formula & space group & system & theory & remark & result \\
\hline
BiSbTe$_3$ & P2/m & Fe substitutional on Bi (Fe$_{\mathrm{Bi}}$), ordered alloy & r²SCAN+rVV10 & - & Bader charge of the Fe atom in charge state 0 0.87 e; Bader charge of the Fe atom in charge state -1 0.78 e \\
Fe(110) with an adatom & - & added Fe atom (originally bonded to 4 Fe) carrying 2 CH3COO, 1.44 nm² cell & r²SCAN+rVV10 & a state may be metastable & Bader charge of the Fe atom 0.71 e; total net charge on the ligands (Bader) -1.51 e; outward displacement of the Fe atom 0.13 Å; d$_{min}$(Fe–surface) 2.41 Å; number of bonds anchoring the iron atom to the surface that remain 4 \\